Computed values

The reaction RuCp2 → Ru(C5H5)* + C5H5* (opening one of the surface's Si-O bonds; RuCp2 = bis(cyclopentadienyl)ruthenium) on a-SiO₂ with a Si-CH₃ coverage of 4.1 nm⁻² (1.45 nm² of surface per supercell) was studied in optB88-vdW//r2SCAN+rVV10 (remark: not checked against measurements; may include the release of crowding strain; one patch of a glass that a learned potential made; the slab may have a lower form), where its ΔE, separated reactants → adsorbed products equals 3.36 eV.
The reaction MoO2Cl2 → MoO2Cl* + Cl* at a full inhibitor layer of acetic acid (bound by AcOH → C2H3O2* + ½ H2; 7.2 per nm²), less one molecule per cell, on bare platinum(111) (1.67 nm² of surface per supercell) was studied in optB88-vdW//r2SCAN+rVV10 (remark: not checked against measurements; includes a rearrangement of the surface; the inhibitors move aside, over an unknown barrier), where its ΔE, separated reactants → adsorbed products equals -0.76 eV.
Within rev-vdW-DF2//r2SCAN+rVV10, the reaction F* + Hf(NEtMe)4 → NEtMe* + HfF(NEtMe)3 (Hf(NEtMe)4 = tetrakis(ethylmethylamido)hafnium) on amorphous Si₃N₄ surface with 4.3 F atoms and 4.3 NH groups per nm² (1.16 nm² of surface per supercell) (remark: not checked against measurements; its edge-sharing tetrahedra may be unusually reactive; one patch of a glass that a learned potential made; the slab has a lower form) is found to have a ΔE, separated reactants → adsorbed products of -1.27 eV, a reaction energy to the fully separated products, referenced to the separated reactants of -0.49 eV and a reaction energy for desorption of the gaseous product of 0.78 eV.
The reaction [C5H7O2]* + CoCp(CO)2 → [C5H7O2]Co(C5H5)(CO)* + CO (CoCp(CO)2 = dicarbonyl(cyclopentadienyl)cobalt) at a full inhibitor layer of acetylacetone (enol) (bound by Hacac → C5H7O2* + ½ H2; 2.7 per nm²) on bare copper(111) (1.48 nm² of surface per supercell) was studied in optB88-vdW//r2SCAN+rVV10 (remark: not checked against measurements), where its ΔE, separated reactants → adsorbed products equals 0.93 eV and its reaction energy to the fully separated products, referenced to the separated reactants equals 1.62 eV.
The reaction Hf(NMe2)4 → Hf(NMe2)3* + NMe2* (Hf(NMe2)4 = tetrakis(dimethylamido)hafnium) at a full inhibitor layer of (dimethylamino)trimethylsilane (bound by SiMe3(NMe2) + H* → SiC3H9* + C2H7N; 2.8 per nm²), less one molecule per cell, on wurtzite ZnO(0001) surface hydroxylated with 5.6 OH/nm² at bridging sites (1.44 nm² of surface per supercell) was studied in rev-vdW-DF2//r2SCAN+rVV10 (remark: not checked against measurements; a surface atom is drawn up, over an unknown barrier; other bonds change too; the polar slab has an unscreened field), where its ΔE, separated reactants → adsorbed products equals -1.51 eV.
Within rev-vdW-DF2//r2SCAN+rVV10, the reaction Ru(tmm)(CO)3 → C7H5O3Ru* + H* (by C-H scission, and then H2O leaves to the gas; Ru(tmm)(CO)3 = tricarbonyl(trimethylenemethane)ruthenium) at a full inhibitor layer of 3-hexyne (bound by hexyne + H* → C6H11*; 2.8 per nm²) on wurtzite CoO(0001) with 5.7 bridging OH per nm² (a model of native cobalt oxide) (1.40 nm² of surface per supercell) (remark: not checked against measurements; this method nearly closes the oxide's gap) is found to have a ΔE, separated reactants → adsorbed products of 2.16 eV and a reaction energy to the fully separated products, referenced to the separated reactants of 3.14 eV.
The reaction [C6H5FN]* + Ru(tmm)(CO)3 → [C6H5FN]Ru(tmm)(CO)2* + CO (Ru(tmm)(CO)3 = tricarbonyl(trimethylenemethane)ruthenium) at a full inhibitor layer of FC6H4NH2 (bound by FC6H4NH2 → C6H5NF* + ½ H2; 2.5 per nm²), less one molecule per cell, on bare Ru(0001) (1.57 nm² cell) was studied in r2SCAN+rVV10 (remark: not checked against measurements), where its ΔE, separated reactants → adsorbed products equals -1.15 eV and its reaction energy to the fully separated products, referenced to the separated reactants equals 0.71 eV.
Within r2SCAN+rVV10, the reaction SiCl4 → SiCl3* + Cl* on amorphous HfO₂ with 6.7 OH/nm² (1.19 nm² of surface per supercell) (remark: not checked against measurements; one patch of a glass that a learned potential made) is found to have a ΔE, separated reactants → adsorbed products of -1.29 eV.